1. YZrInGa (space group P4mm), in the ScZrInGa lattice: TPSS (remark: doubtful) avg. Fermi velocity v_F 3.014 10⁵ m/s